1. wurtzite GaN with Mg on 4.17% of the cation sites and Nb on 2.08% of the cation sites, stress-free, one quasi-random Ga45Mg2NbN48 cell, single domain: DFT-PBEsol (remark: not checked against measurements) stress-form piezoelectric constant (e33) 0.82 C m⁻², stress-form piezoelectric constant (e31) -0.43 C m⁻², stress-form piezoelectric constant (e15) -0.28 C m⁻², effective e31 of a clamped film -0.65 C m⁻²